| formula | symmetry | functional | formation energy per atom [eV/atom] | measured |
|---|---|---|---|---|
| TaTiSbO6 | Cc | r²SCAN+U | -2.77 | - |
| TiO(SO4) | Pnma | r²SCAN | -2.22 | TiO(SO4) (phase not stated): formation enthalpy = -1637 kJ/mol (298 K) |
| Cu2Ni5Sb | I4/mmm | r²SCAN | -0.02 | - |
| LaLu8Y7O32 | Cm | r²SCAN | -3.19 | - |